rev-vdW-DF2//r²SCAN+rVV10 gives the reaction Mo(PhEt)2 → C16H19Mo* + H* (by C-H scission, on the surface's metal atoms; Mo(PhEt)2 = bis(ethylbenzene)molybdenum) at a full inhibitor layer of pyridine (bound by pyridine → C5H4N* + ½ H2; 4.5 per nm²) on bare TiN(100) (1.78 nm² cell) (remark: not checked against measurements; its electronic state is in doubt; other bonds change too; the inhibitors move aside, over an unknown barrier) an activation energy from the adsorbed state of 2.67 eV. RPBE//rev-vdW-DF2 predicts that the reaction Ti(N(CH3)2)Cl* → TiCl* + N(CH3)2* on Al-terminated γ-TiAl(110) (remark: this method puts whole depositions too far uphill; may include the slab's own magnetism) has a reaction energy E$_{rxn}$, non-interacting separate adsorbates of 0.61 eV.